{"compound": "MnFe7", "space_group": "P2/m", "system": "+2% biaxial strain in the (001) plane", "method": "DFT-PBE", "remark": "doubtful", "strain energy per atom [meV atom⁻¹]": 8.884}
{"compound": "rhombohedral Cd4S2SeTe", "space_group": "#160", "system": "under biaxial strain of +2% in the (0001) plane, other dimensions fixed", "method": "Stillinger-Weber (force field)", "strain energy per atom [meV atom⁻¹]": 8.527, "average in-plane stress (σ_xx + σ_yy)/2 (tensile > 0) [GPa]": 2.365}
{"compound": "tetragonal ZrSiS", "space_group": "#129", "system": "(001) plane strained biaxially by -2.4%", "method": "DFT-PBEsol", "strain energy per atom [meV atom⁻¹]": 19.29, "average in-plane stress (σ_xx + σ_yy)/2 (tensile > 0) [GPa]": -7.444}
{"compound": "beta-HfNCl", "system": "(0001) plane strained biaxially by +1.6%", "method": "PET-OMAD-S+D3(BJ) (machine-learned potential)", "strain energy per atom [meV atom⁻¹]": 7.020, "average in-plane stress (σ_xx + σ_yy)/2 (tensile > 0) [GPa]": 4.231}
{"compound": "trigonal WTaS2Se2", "space_group": "#156", "system": "uniaxially strained by -1.2% along [1-100]", "method": "PBE+D3(BJ)", "strain energy per atom [meV atom⁻¹]": 1.667, "σ_uniaxial (tensile > 0) [GPa]": -2.197}
{"compound": "rhombohedral MgZnO2 (magnesium zinc oxide)", "space_group": "#160", "system": "(0001) plane strained biaxially by +0.8%", "method": "rigid-ion Morse (force field)", "strain energy per atom [meV atom⁻¹]": 1.099, "average in-plane stress (σ_xx + σ_yy)/2 (tensile > 0) [GPa]": 1.837}
{"compound": "SnTe (tin telluride)", "system": "2D slab, uniaxial ΔL/L_0 = -0.75% along the in-plane direction orthogonal to a shortest lattice vector", "method": "DFT-PBEsol", "strain energy per atom [meV atom⁻¹]": 0.301, "in-plane uniaxial stress (+ tensile, − compressive) [N/m]": -0.257}
{"compound": "KMgSb", "space_group": "P4/nmm", "system": "-1.5% biaxial strain in the (001) plane", "method": "DFT (LDA)", "strain energy per atom [meV atom⁻¹]": 2.544, "average in-plane stress (σ_xx + σ_yy)/2 (tensile > 0) [GPa]": -0.921}
{"compound": "ZrTi3O8", "space_group": "P-4m2", "system": "-2.4% biaxial strain in the (110) plane", "method": "DFT-r2SCAN", "strain energy per atom [meV atom⁻¹]": 10.24, "average in-plane stress (σ_xx + σ_yy)/2 (tensile > 0) [GPa]": -5.397}
{"compound": "trigonal CsBiRe2O8 (cesium bismuth rhenium oxide)", "space_group": "#164", "system": "under biaxial strain of +3% in the (0001) plane, other dimensions fixed", "method": "PET-OMAD-S (machine-learned potential)", "strain energy per atom [meV atom⁻¹]": 5.513, "average in-plane stress (σ_xx + σ_yy)/2 (tensile > 0) [GPa]": 1.242}
{"compound": "orthorhombic Pb4C3Ge", "space_group": "#38", "system": "under biaxial strain of -3% in the (010) plane, other dimensions fixed", "method": "PET-MAD-S 1.6 (machine-learned potential)", "strain energy per atom [meV atom⁻¹]": 19.87, "average in-plane stress (σ_xx + σ_yy)/2 (tensile > 0) [GPa]": -5.173}
{"compound": "tetragonal LiCuZr4Sb6 (lithium copper zirconium antimonide)", "space_group": "#121", "system": "uniaxially strained by -3% along [110]", "method": "vdW-DF-cx", "remark": "doubtful", "strain energy per atom [meV atom⁻¹]": 4.648}
{"compound": "WMoO6", "space_group": "P4cc", "system": "+0.5% biaxial strain in the (001) plane", "method": "SevenNet-0 (machine-learned potential)", "strain energy per atom [meV atom⁻¹]": 0.141, "average in-plane stress (σ_xx + σ_yy)/2 (tensile > 0) [GPa]": 0.328}
{"compound": "hexagonal Ta3SnS6 (tantalum tin sulfide)", "space_group": "#193", "system": "(0001) plane strained biaxially by -2%", "method": "CHGNet 0.3.0 (machine-learned potential)", "strain energy per atom [meV atom⁻¹]": 7.403, "average in-plane stress (σ_xx + σ_yy)/2 (tensile > 0) [GPa]": -2.854}
{"compound": "WSeTe", "system": "2D slab, +4.5% equibiaxial in-plane strain", "method": "DFT-PBE", "strain energy per atom [meV atom⁻¹]": 47.70, "mean in-plane 2D stress (positive = tensile) [N/m]": 4.573}
{"compound": "Heusler Zn2CuAu", "space_group": "#225", "system": "uniaxially strained by +1% along [111]", "method": "SevenNet-l3i5 (machine-learned potential)", "strain energy per atom [meV atom⁻¹]": 0.250, "σ_uniaxial (tensile > 0) [GPa]": 0.530}
{"compound": "monoclinic W-Ag compound W3Ag", "space_group": "#10", "system": "(001) plane strained biaxially by +1%", "method": "EAM (force field)", "strain energy per atom [meV atom⁻¹]": 4.481, "average in-plane stress (σ_xx + σ_yy)/2 (tensile > 0) [GPa]": 4.295}
{"compound": "ReO3-type WO3", "system": "(001) plane strained biaxially by -0.75%", "method": "DFT-PBEsol", "strain energy per atom [meV atom⁻¹]": 3.400, "average in-plane stress (σ_xx + σ_yy)/2 (tensile > 0) [GPa]": -5.420}
{"compound": "Sr3HfSnO7", "space_group": "I4mm", "system": "+2.25% biaxial strain in the (001) plane", "method": "MACE-MPA-0 (machine-learned potential)", "strain energy per atom [meV atom⁻¹]": 11.37, "average in-plane stress (σ_xx + σ_yy)/2 (tensile > 0) [GPa]": 5.202}
{"compound": "tetragonal ZrWTe8 (zirconium tungsten telluride)", "space_group": "#89", "system": "(001) plane strained biaxially by +1.2%", "method": "DFT-PBEsol", "strain energy per atom [meV atom⁻¹]": 2.455, "average in-plane stress (σ_xx + σ_yy)/2 (tensile > 0) [GPa]": 1.153}
{"compound": "orthorhombic TiSiS2", "space_group": "#25", "system": "+1.5% [100] uniaxial strain, lateral dimensions fixed", "method": "DFT (LDA)", "remark": "doubtful: it includes the strain energy of another functional's geometry", "strain energy per atom [meV atom⁻¹]": 3.532}
{"compound": "monoclinic Bi3SbTe6", "space_group": "#6", "system": "under biaxial strain of +3% in the (001) plane, other dimensions fixed", "method": "PBEsol+D3(BJ)", "remark": "doubtful: it includes the strain energy of another functional's geometry", "strain energy per atom [meV atom⁻¹]": 42.77}
{"compound": "trigonal W2MoS6 (tungsten molybdenum sulfide)", "space_group": "#156", "system": "(0001) plane strained biaxially by -3%", "method": "rVV10", "strain energy per atom [meV atom⁻¹]": 29.48, "average in-plane stress (σ_xx + σ_yy)/2 (tensile > 0) [GPa]": -8.871}
{"compound": "CdHgZnTe3", "space_group": "P3m1", "system": "-1.2% biaxial strain in the (0001) plane", "method": "DFT-PBEsol", "strain energy per atom [meV atom⁻¹]": 2.302, "average in-plane stress (σ_xx + σ_yy)/2 (tensile > 0) [GPa]": -0.963}